First-principles data

NiClI in R3m, sheet, 3 layers
functional: PBE+D3(BJ)
remark: doubtful
WF: 4.68 eV

zinc-blende ZnSe in F-43m, (110) surface, 8.1 Å film
functional: PBE
calculated band-gap energy: 1.84 eV
observed: bulk ZnSe (zincblende, F-43m): band gap = 2.67 eV

monoclinic C2 Hf4 N3 Ti1 in Cm, #8, Ti_Hf^0 (site 3 of 4), 30-atom cell
functional: r2SCAN
average outward displacement of the defect's nearest neighbors: -0.030 Å
displacement d_max of the most displaced host atom: 0.090 Å

TaNb2C3 in P-3m1, V substituting for Nb, 1 in 8
functional: PBEsol
density of states within about 0.4 eV of the Fermi energy: 0.364 states/eV per atom

(001) B1 hafnium carbide surface, 9.3 Å film
functional: WC
remark: doubtful: it includes the strain energy of another functional's geometry
specific surface energy: 1.97 J/m^2
observed: HfC (phase not stated): mean surface energy = 2.13 J/m² (1723 K, multiphase equilibrium)

tetragonal C2 Hf3 N1 in I4/mmm, #139, Zr_Hf (next to 2 C and 4 N), 1 in 15
functional: revTPSS
remark: doubtful: it includes the strain energy of another functional's geometry
substitution energy: 0.09 eV

(11-20) trigonal ordered Mg0.5Zn0.5Se surface in P3m1, #156, 6.2 Å film
functional: PBE0@PBE
electron affinity (EA): 2.94 eV

Mo2 S4 Te2 W1, two-dimensional crystal
functional: PBEsol
IP: 5.22 eV

(11-20) rhombohedral ordered Mg0.75Zn0.25Se surface in R-3m, #166, 7.6 Å film
functional: PBEsol
calculated band-gap energy: 1.25 eV

Na2ReI4Br2, sheet
functional: HSE06
electron affinity (EA): 4.63 eV

(110) tetragonal Ru-Co-Al compound RuCoAl2 surface in P4/mmm, #123, 6.2 Å film
functional: PBE
density of states within about 0.2 eV of the Fermi energy: 1.065 states/eV per atom

PbCdTe2 in R3m, sheet, 2 layers
functional: HSE06@PBE
remark: doubtful
electron affinity (EA): 4.50 eV

triclinic Au1 Br2 I1 Rb1 in P-1, #2, Rb_i^0, 30-atom cell
functional: PBEsol
calculated largest Eg near the Fermi energy: 0.793 eV
calculated electronic gap between occupied and empty levels: 0.000 eV

silver (Ag), (001) face, 12.4 Å film
functional: PBE
WF: 4.24 eV
observed: work function = 4.64 eV (fcc, single crystal, (001) face)

(001) monoclinic Ni-Fe compound NiFe surface in P2/m, #10, 6.2 Å film
functional: PBE
specific surface energy: 1.95 J/m^2

tetragonal manganese niobium oxide (MnNbO4) in I-4m2, #119
functional: PBE
average volume per atom: 12.4 Å³/atom